Simulation summary

Within PBEsol, SnTiS₂Se₂ (space group No. 5) is found to have a Ti-site bond length averaged over the 4 nearest neighbours of 2.343 Å.
Ag2PbTiS2Se2 (space group C2) was studied in PBEsol, where its Ti-site bond length averaged over the 4 nearest neighbours equals 2.340 Å.
Within r2SCAN, TiSi₃C₄ (space group No. 8) is found to have a Ti-site bond length averaged over the 4 nearest neighbours of 2.016 Å.
Sc₂TiC₂ (space group No. 15) was studied in r2SCAN, where its Ti-site bond length averaged over the 4 nearest neighbours equals 2.119 Å.
Within r2SCAN, Cu₂CdTiS₂Se₂ (space group No. 5) is found to have a Ti-site bond length averaged over the 4 nearest neighbours of 2.354 Å.